First-principles data

At the PET-MAD-S 1.6 (machine-learned potential) level, ordered AlP0.4Sb0.6 (I-4m2) shows a shear modulus (Hill average) of 34.29 GPa, a Young's modulus (Hill average) of 86.44 GPa, an elastic constant C11 of 110.7 GPa, an elastic constant C12 of 24.52 GPa, an elastic constant C13 of 44.80 GPa and an elastic constant C33 of 91.59 GPa. At the PET-MAD-S 1.6 (machine-learned potential) level, Au2GeSe3 (Imm2) shows a shear modulus (Hill average) of 8.65 GPa, a Young's modulus (Hill average) of 24.29 GPa, a Poisson's ratio (Hill average) of 0.405, a longitudinal speed of sound in a polycrystal of 2.636 km/s, a transverse speed of sound in a polycrystal of 1.054 km/s and an elastic Debye temperature of 121.5 K. According to GGA-PBEsol, Mg3CaTe4 (Pm-3m) has a shear modulus (Hill average) of 29.47 GPa, a Young's modulus (Hill average) of 73.08 GPa, a highest zone-centre vibration of the computed cell of 219.9 cm⁻¹, an energy of mixing from CaTe and MgTe in the Fm-3m structure of 38.44 meV/atom, a Poisson's ratio (Hill average) of 0.240 and a longitudinal speed of sound in a polycrystal of 4.266 km/s. According to PET-OMat-S (machine-learned potential), NiV2 (Fmmm) has a shear modulus (Hill average) of 60.12 GPa, a Young's modulus (Hill average) of 163.0 GPa, a Poisson's ratio (Hill average) of 0.356, a longitudinal speed of sound in a polycrystal of 6.115 km/s, a transverse speed of sound in a polycrystal of 2.893 km/s and an elastic Debye temperature of 419.0 K. According to GGA-PBEsol, Li2CsCl2I (P21/m) has a shear modulus (Hill average) of 3.38 GPa, a Young's modulus (Hill average) of 8.95 GPa, a Poisson's ratio (Hill average) of 0.324, a longitudinal speed of sound in a polycrystal of 2.038 km/s and a transverse speed of sound in a polycrystal of 1.041 km/s. According to PBEsol+SOC, BiLi2K (Pmmn) has a shear modulus (Hill average) of 9.96 GPa, a Young's modulus (Hill average) of 24.54 GPa, a Poisson's ratio (Hill average) of 0.232, a longitudinal speed of sound in a polycrystal of 2.735 km/s, a transverse speed of sound in a polycrystal of 1.615 km/s and an elastic Debye temperature of 174.4 K. According to PET-OMAD-S (machine-learned potential), ordered AlP0.8Sb0.2 (Imm2) has a shear modulus (Hill average) of 36.45 GPa, a Young's modulus (Hill average) of 93.97 GPa, a Poisson's ratio (Hill average) of 0.289, a Vickers hardness (empirical estimate) of 5.503 GPa, a longitudinal speed of sound in a polycrystal of 6.523 km/s and a transverse speed of sound in a polycrystal of 3.553 km/s. At the MACE-MPA-0 (machine-learned potential) level, Mo2WTa3 (P4/mmm) shows a shear modulus (Hill average) of 82.84 GPa, a Young's modulus (Hill average) of 226.3 GPa, an elastic constant C11 of 470.1 GPa, an elastic constant C12 of 184.6 GPa, an elastic constant C13 of 186.3 GPa and an elastic constant C33 of 471.1 GPa. At the SevenNet-l3i5 (machine-learned potential) level, NbHf3Ta4C4 (P1) shows a shear modulus (Hill average) of 81.58 GPa, a Young's modulus (Hill average) of 215.9 GPa, a highest zone-centre vibration of the computed cell of 673.1 cm⁻¹, an energy of mixing from TaNbC and TaHfC in the C2/m structure of -0.983 meV/atom, a Poisson's ratio (Hill average) of 0.323 and a longitudinal speed of sound in a polycrystal of 4.902 km/s. According to PET-OMat-S (machine-learned potential), ScAgSiSn (Pmmm) has a shear modulus (Hill average) of 26.19 GPa, a Young's modulus (Hill average) of 70.50 GPa, a Poisson's ratio (Hill average) of 0.346, a longitudinal speed of sound in a polycrystal of 4.174 km/s, a transverse speed of sound in a polycrystal of 2.025 km/s and an elastic Debye temperature of 251.8 K. According to GFN1-xTB (tight binding), Ga2AlP2As (I-4m2) has a shear modulus (Hill average) of 34.59 GPa, a Young's modulus (Hill average) of 88.21 GPa, an elastic constant C11 of 118.5 GPa, an elastic constant C12 of 30.14 GPa, an elastic constant C13 of 48.98 GPa and an elastic constant C33 of 95.44 GPa. According to MACE-MPA-0 (machine-learned potential), BaSr2SnN (P4/mmm) has a shear modulus (Hill average) of 22.81 GPa, a Young's modulus (Hill average) of 55.20 GPa, an elastic constant C11 of 55.75 GPa, an elastic constant C12 of 19.08 GPa, an elastic constant C13 of 18.92 GPa and an elastic constant C33 of 60.15 GPa. At the GGA-PBEsol level, HgCd6Se3Te4 (R3m) shows a shear modulus (Hill average) of 14.27 GPa, a Young's modulus (Hill average) of 38.71 GPa, an elastic constant C11 of 68.27 GPa, an elastic constant C12 of 35.36 GPa, an elastic constant C13 of 31.30 GPa and an elastic constant C33 of 72.19 GPa. According to PET-MAD-S 1.6 (machine-learned potential), RaTiO3 (Pm-3m) has a shear modulus (Hill average) of 101.5 GPa, a Young's modulus (Hill average) of 248.3 GPa, an elastic constant C11 of 270.3 GPa, an elastic constant C12 of 89.24 GPa, an elastic constant C44 of 109.5 GPa and a Poisson's ratio (Hill average) of 0.223. At the SevenNet-0 (machine-learned potential) level, AgLi2PSe4 (I-42m) shows a shear modulus (Hill average) of 6.66 GPa, a Young's modulus (Hill average) of 18.42 GPa, an elastic constant C11 of 38.22 GPa, an elastic constant C12 of 27.04 GPa, an elastic constant C13 of 21.89 GPa and an elastic constant C33 of 26.19 GPa. According to GGA-PBEsol, InPtRh2B (P4/mmm) has a shear modulus (Hill average) of 77.55 GPa, a Young's modulus (Hill average) of 208.0 GPa, an elastic constant C11 of 366.2 GPa, an elastic constant C12 of 143.6 GPa, an elastic constant C13 of 132.4 GPa and an elastic constant C33 of 412.4 GPa. According to PET-OMAD-S (machine-learned potential), HgCu2SiSe4 (I-42m) has a shear modulus (Hill average) of 22.93 GPa, a Young's modulus (Hill average) of 61.73 GPa, an elastic constant C11 of 87.83 GPa, an elastic constant C12 of 59.80 GPa, an elastic constant C13 of 57.78 GPa and an elastic constant C33 of 77.59 GPa. At the GGA-PBEsol level, SrMg3 (Fm-3m) shows a shear modulus (Hill average) of 14.67 GPa, a Young's modulus (Hill average) of 37.53 GPa, an elastic constant C11 of 38.91 GPa, an elastic constant C12 of 23.02 GPa, an elastic constant C44 of 22.09 GPa and a Poisson's ratio (Hill average) of 0.279. According to GGA-PBEsol, RhLi2CsCl6 (R-3) has a shear modulus (Hill average) of 8.49 GPa, a Young's modulus (Hill average) of 21.84 GPa, an elastic constant C11 of 37.01 GPa, an elastic constant C12 of 10.54 GPa and an elastic constant C13 of 7.84 GPa. According to MACE-MPA-0 (machine-learned potential), LaAgZnIn (F-43m) has a shear modulus (Hill average) of 23.43 GPa, a Young's modulus (Hill average) of 61.98 GPa, an elastic constant C11 of 85.68 GPa, an elastic constant C12 of 44.61 GPa, an elastic constant C44 of 25.59 GPa and a Poisson's ratio (Hill average) of 0.323. At the GGA-PBEsol level, InSb2S (P-1) shows a shear modulus (Hill average) of 17.37 GPa, a Young's modulus (Hill average) of 42.60 GPa, a Poisson's ratio (Hill average) of 0.226, a longitudinal speed of sound in a polycrystal of 2.863 km/s, a transverse speed of sound in a polycrystal of 1.703 km/s and an elastic Debye temperature of 187.0 K. At the PET-OMAD-S (machine-learned potential) level, NbRhSn (F-43m) shows a shear modulus (Hill average) of 68.12 GPa, a Young's modulus (Hill average) of 178.0 GPa, an elastic constant C11 of 244.9 GPa, an elastic constant C12 of 108.0 GPa, an elastic constant C44 of 67.89 GPa and a Poisson's ratio (Hill average) of 0.307. According to PET-OMat-S (machine-learned potential), LaNaTe2 (R-3m) has a shear modulus (Hill average) of 14.55 GPa, a Young's modulus (Hill average) of 36.83 GPa, an elastic constant C11 of 54.86 GPa, an elastic constant C12 of 17.29 GPa, an elastic constant C13 of 16.30 GPa and an elastic constant C33 of 33.18 GPa. According to PET-OMAD-S (machine-learned potential), ordered HgSe0.6Te0.4 (R3m) has a shear modulus (Hill average) of 12.10 GPa, a Young's modulus (Hill average) of 33.34 GPa, an elastic constant C11 of 66.86 GPa, an elastic constant C12 of 36.59 GPa, an elastic constant C13 of 31.90 GPa and an elastic constant C33 of 73.58 GPa.